Calculations on La2Pt4Zn3Ga [P-4m2] with DFT-r2SCAN yield a real part of the dielectric function at 633 nm of -6.6 and an imaginary relative permittivity (2nk) at 633 nm of 13.

Calculations on ZnCr2TiO6 [R3] with DFT-HSE06 yield a calculated E_gap of 3.81 eV.

With DFT-HSE06, we obtain for CsRb2LiO2 [Pnnm] a calculated lowest direct bandgap of 3.19 eV and a calculated E_g^SOC of 3.04 eV.

With DFT-r2SCAN, we obtain for Ni5Pt6Zn [Immm] an electronic density of states at the Fermi level N(E_F) of 0.80 per eV per atom.

With DFT-r2SCAN, we obtain for Fe2Pd5Au5 [C2/m] an electronic density of states N(E_F) with SO coupling of 0.51 per eV per atom.

Calculations on RbNi4(PO4)3 [Pnnm] with r2SCAN+U yield a magnetization of 0.19 T.

Calculations on YRhAl2 [Cmcm] with DFT-r2SCAN yield a width of the hyperbolic region of 0.00 eV and a mean imaginary part of the interband dielectric function from 800 to 2500 nm of 30.

Calculations on CsOsCl6 [R-3m] with r2SCAN+rVV10 yield a density of states effective mass for electrons of 25 m_e, a conduction band effective density of states N_c at 300 K of 3.1e+21 cm^-3, an energy of the next same-spin conduction band above the lowest conduction band of 0.02 eV, an effective mass of holes of 9.4 m_e, a m*_DOS,h of 16 m_e and a N_V (300 K) of 1.7e+21 cm^-3.

Calculations on Sc5Co2Al4 [Pbam] with DFT-r2SCAN yield a largest sphere-integrated spin magnetisation of 0.84 μB, an avg. spin splitting (VBM − 1 eV to VBM) of 0.021 eV, an average spin splitting in the lowest 1 eV of unoccupied states of 0.018 eV, a maximum current spin polarization of 6 % and an E(best non-AM order) − E(best AM order) of -0.3 meV per magnetic atom.

Calculations on CrMnCo4 [C2/m] with DFT-r2SCAN yield a number of electrons in occupied 3d states per Cr atom of 5.0, an occupied Cr 3d band center relative to the Fermi level of -2.76 eV, a number of electrons in occupied 3d states per Mn atom of 5.8, an occupied Mn 3d band center relative to the Fermi level of -2.68 eV, a number of electrons in occupied 3d states per Co atom of 7.8 and an occupied Co 3d band center relative to the Fermi level of -2.72 eV.

Calculations on PbAl2(SeO3)4 [P1] with r2SCAN shifted to the HSE06 gap + SOC yield a static refractive index n(0) of 1.92, an electronic dielectric constant of 3.68, a n at 589 nm of 1.96, a zero-frequency electronic birefringence Δn(0) of 0.117, a birefringence value (Δn) at λ = 589 nm of 0.126 and an Abbe value of 33.

Calculations on Ti3WMn2 [P4/mmm] with DFT-r2SCAN yield a reflectivity for light of wavelength 450 nm of 45 %, a reflectivity for light of wavelength 550 nm of 51 %, a reflectivity for light of wavelength 633 nm of 51 % and a reflectivity for light of wavelength 650 nm of 51 %.